| Formula | Symmetry | Case | Method | Result | experimental value |
|---|---|---|---|---|---|
| InGaO$_{3}$ | No. 194 | - | PET-OMat-S (machine-learned potential) | min. optical phonon freq. at Γ (imag. as negative) 81.28 cm^-1 | - |
| In$_{2}$PAs | No. 6 | - | SevenNet-l3i5 (machine-learned potential) | min. optical phonon freq. at Γ (imag. as negative) 45.09 cm^-1 | - |
| CoSb$_{2}$O$_{4}$ | No. 135 | - | PET-OMat-S (machine-learned potential) | min. optical phonon freq. at Γ (imag. as negative) 50.04 cm^-1 | - |
| MgAg$_{2}$Cd | No. 225 | - | PBE | min. optical phonon freq. at Γ (imag. as negative) 85.63 cm^-1 | - |
| MgS | P3m1 | -1% biaxial strain in the (0001) plane | r2SCAN | min. optical phonon freq. at Γ (imag. as negative) 35.40 cm^-1; direction-averaged optical dielectric constant 3.766; mean long-wavelength refractive index 1.941; signed birefringence (n$_{ε}$ − n$_{ω}$) 0.009 | unstrained MgS (Fm-3m): refractive index 2.268 (at 589 nm, 298 K); unstrained MgS (rock salt, Fm-3m): electronic permittivity 5.1 |
| hafnium nitride | No. 194 | - | MACE-MPA-0 (machine-learned potential) | min. optical phonon freq. at Γ (imag. as negative) 115.6 cm^-1 | - |
| Ti$_{6}$InAlC$_{2}$ | No. 123 | - | PET-OMAD-S (machine-learned potential) | min. optical phonon freq. at Γ (imag. as negative) 130.0 cm^-1 | - |
| C11b niobium disilicide | - | - | r2SCAN | min. optical phonon freq. at Γ (imag. as negative) 257.2 cm^-1 | - |
| NiAl$_{2}$ | No. 71 | -2.4% biaxial strain in the (001) plane, other dimensions held | PBEsol | min. optical phonon freq. at Γ (imag. as negative) 233.1 cm^-1 | - |
| CoPtCu$_{6}$ | No. 187 | - | MACE-MPA-0 (machine-learned potential) | min. optical phonon freq. at Γ (imag. as negative) 86.25 cm^-1 | - |
| Pt2InSb | Pmn21 | - | PET-OMAD-S (machine-learned potential) | min. optical phonon freq. at Γ (imag. as negative) 63.35 cm^-1 | - |
| L10 TiGa | - | +2.4% biaxial strain in the (001) plane, other dimensions held | PBEsol | min. optical phonon freq. at Γ (imag. as negative) 189.0 cm^-1 | - |